Simulation summary

r²SCAN+rVV10 run on I41/amd WB(001) on Pbcn Mo2C(111) finished: work of separation = 4.21 J/m², shortest distance across = 2.12 Å, contact potential = 0.511 eV
r²SCAN+rVV10 run on P-3m1 TiS2(0001) on Ia-3 Tm2O3(110) finished: work of separation = 0.521 J/m², shortest distance across = 2.84 Å, interface dipole = 0.987 eV
r²SCAN+rVV10 run on P63/mmc Nb2GaC(0001) on R-3c AlF3(0001) (remark: this method failed a lab check: work of separation) finished: work of separation = 1.42 J/m²
r²SCAN+rVV10 run on YPt₃(100)/AgInO₂(011̄2) interface finished: shortest distance across = 2.15 Å, interface dipole = -0.659 eV
r²SCAN+rVV10 with HSE06 band edges run on Pca21 ZrO2(100) on Pmc21 ScAlN2(010) [wurtzite (10-10)] finished: valence offset (film less substrate) = -2.22 eV, conduction offset (film less substrate) = -0.933 eV
r2SCAN run on ReSi on a Ge(111) substrate finished: interface energy = 1.21 J/m²
r²SCAN+rVV10 run on F-43m YNiSb(110) on P42/mnm SnO2(110) finished: work of separation = 1.80 J/m², shortest distance across = 2.13 Å, interface dipole = -2.00 eV
r2SCAN run on TiNb₂C₂ in R3̄m finished: shear modulus = 141 GPa, Young's modulus = 352 GPa